Computed values

At the HSE06-D3(BJ)//r2SCAN+rVV10 level, the reaction O-H* + Hf(OiPr)4 → O-Hf(OiPr)3* + iPrOH (Hf(OiPr)4 = tetraisopropoxohafnium) at a full inhibitor layer of bis(dimethylamino)dimethylsilane (bound by SiMe2(NMe2)2 + H* → SiC4H12N* + C2H7N; 1.7 per nm²), less one molecule per cell, on amorphous HfO2 surface with an OH density of 6.7 nm⁻² (1.19 nm² of surface per supercell) (remark: not checked against measurements; one patch of a glass that a learned potential made) shows a transition-state energy (relative to the separated reactants) of -1.64 eV, a shift of the transition-state energy by the inhibitor (inhibited less uninhibited surface, each at its best site) of 1.06 eV, a reaction energy (from the separated reactants to the adsorbed products) of -2.31 eV and a reaction energy (from the separated reactants to the separated products) of -1.61 eV.